DFT results

crystal & symmetry & lab value & method & result \\
\hline
IrGaSi & Cmce & - & DFT (r2SCAN) & density 10.72 g/cm³; energy above competing phases -2 meV/atom; cohesive energy 5.46 eV/atom \\
SnI2 & P4_2/mnm & SnI2 (C2/m): cohesive energy 168 kcal/mol (298 K); SnI2 (monoclinic, C2/m): density 5.28 g/cm³ & DFT (r2SCAN) & density 4.64 g/cm³; energy above competing phases 41 meV/atom; cohesive energy 2.40 eV/atom \\
Sn2GeTe3 & Pnma & - & DFT (r2SCAN) & density 5.91 g/cm³; energy above competing phases 31 meV/atom; cohesive energy 3.04 eV/atom \\
CaYOsIr3 & R3m & - & DFT (r2SCAN) & density 13.93 g/cm³; energy above competing phases 27 meV/atom; cohesive energy 6.49 eV/atom; states at Fermi level 0.77 per eV per atom \\
InSnO2 & I4/mmm & - & DFT (r2SCAN) & density 6.08 g/cm³; energy above competing phases 47 meV/atom \\
Bi3Co2NbO9 & Pc & - & r2SCAN+U & density 8.39 g/cm³ \\
Ga2O3 & Ia-3 & Ga2O3 (C2/m): cohesive energy 4.94 eV per atom (heats of formation); Ga2O3 (alpha, R-3c): density 6.44 g/cm³ & DFT (r2SCAN) & density 6.26 g/cm³; energy above competing phases 34 meV/atom; cohesive energy 4.89 eV/atom \\
FeCoNi2 & Pmmn & - & DFT (r2SCAN) & density 8.90 g/cm³; energy above competing phases 42 meV/atom; cohesive energy 4.76 eV/atom; states at Fermi level 0.45 per eV per atom \\
NaTiO(PO4) & Pnma & - & DFT (r2SCAN) & density 3.26 g/cm³; energy above competing phases 21 meV/atom; cohesive energy 5.70 eV/atom \\
CsBa2NiO4 & P4/mbm & - & r2SCAN+U & density 5.58 g/cm³; energy above competing phases 127 meV/atom \\
(NH4)2PbBiTe2F3 & R3m & - & DFT (r2SCAN) & density 4.76 g/cm³; energy above competing phases 39 meV/atom; cohesive energy 3.29 eV/atom \\
La3Sb2Te3 & I4/mmm & - & r2SCAN+rVV10 & density 6.50 g/cm³; energy above competing phases 25 meV/atom; cohesive energy 4.83 eV/atom; states at Fermi level 0.19 per eV per atom \\
Pa2Ru4ZnSn & P4/mmm & - & DFT (r2SCAN) & density 12.30 g/cm³; energy above competing phases 115 meV/atom; cohesive energy 5.74 eV/atom; states at Fermi level 0.358 per eV per atom \\
Y2Cu3O6 & C2/m & - & r2SCAN+U & density 5.69 g/cm³; energy above competing phases 111 meV/atom \\
CuVO2 & C2/m & - & r2SCAN+U & density 5.38 g/cm³ \\
Ta3As2 & I4/mmm & - & r2SCAN+rVV10 & density 13.07 g/cm³; energy above competing phases 83 meV/atom; cohesive energy 6.71 eV/atom; states at Fermi level 0.43 per eV per atom \\
TiNb2C3 & C2/m & - & DFT (r2SCAN) & density 6.85 g/cm³; energy above competing phases -2 meV/atom; cohesive energy 7.51 eV/atom; states at Fermi level 0.31 per eV per atom \\
Sr2Pr3As4Br & R-3m & - & r2SCAN+rVV10 & density 5.50 g/cm³; energy above competing phases 16 meV/atom \\
Tl4GaSi3Te9 & R-3m & - & r2SCAN+rVV10 & density 5.85 g/cm³; energy above competing phases 111 meV/atom; cohesive energy 3.06 eV/atom \\
LiBeSb & R3m & - & r2SCAN+rVV10 & density 4.54 g/cm³; energy above competing phases 7 meV/atom; cohesive energy 3.10 eV/atom \\
NiTi2O5 & Cmcm & - & r2SCAN+U & density 4.29 g/cm³; energy above competing phases 34 meV/atom \\
Cu2GeO3 & Cmc21 & - & DFT-PBEsol & density 5.51 g/cm³; energy above competing phases 170 meV/atom \\
Li3P & Pm-3n & Li3P (hexagonal, P63/mmc): density 1.43 g/cm³ & r2SCAN+rVV10 & density 1.61 g/cm³; energy above competing phases 74 meV/atom; cohesive energy 2.82 eV/atom \\
Ba5Ta4O15 & P-3m1 & - & DFT (r2SCAN) & density 7.94 g/cm³; energy above competing phases -41 meV/atom; cohesive energy 6.84 eV/atom \\